Computed values

DFT-LDA gives a (10-10)-oriented intermetallic PdNi surface (P-3m1) (t_film = 6.9 Å) a near-Fermi-level density of states (DOS, window half-width ≈ 0.2 eV) of 1.791 states/eV per atom, a spin polarization ratio near the Fermi energy of -69.94 % and a maximum spin magnetic moment on a single atom of 0.814 μ_B.
PBE+D3(BJ) gives AuSbTe2 (R3m) a near-Fermi-level density of states (DOS, window half-width ≈ 0.2 eV) of 0.592 states/eV per atom and a mean Fermi velocity ⟨vF⟩ of 8.140 10⁵ m/s.
WC predicts that a (010)-oriented intermetallic TiNbMo2 surface (Imm2) (t_film = 4.4 Å) has a near-Fermi-level density of states (DOS, window half-width ≈ 0.2 eV) of 1.289 states/eV per atom.
DFT (PBEsol) gives WMo (Cmmm) a near-Fermi-level density of states (DOS, window half-width ≈ 0.2 eV) of 0.549 states/eV per atom and a mean Fermi velocity ⟨vF⟩ of 7.607 10⁵ m/s.
DFT (PBEsol) gives a (100) slab of MnVP2 (manganese vanadium phosphide) (Pmn21) (t_film = 9.2 Å) (remark: doubtful) a near-Fermi-level density of states (DOS, window half-width ≈ 0.2 eV) of 0.856 states/eV per atom.
vdW-DF-cx gives the (001) surface of RhGe (Pnma) (9.7 Å film) a near-Fermi-level density of states (DOS, window half-width ≈ 0.2 eV) of 0.540 states/eV per atom.
DFT (PBE) gives a (100) slab of WFeCo2P2 (tungsten iron cobalt phosphide) (Pmn21) (t_film = 7.2 Å) a near-Fermi-level density of states (DOS, window half-width ≈ 0.2 eV) of 0.998 states/eV per atom, a spin polarization ratio near the Fermi energy of -16.34 % and a maximum spin magnetic moment on a single atom of 2.064 μ_B.
DFT (PBE) gives the (100) surface of TaWGe2Si2 (C2/m) (8.2 Å film) a near-Fermi-level density of states (DOS, window half-width ≈ 0.2 eV) of 0.685 states/eV per atom.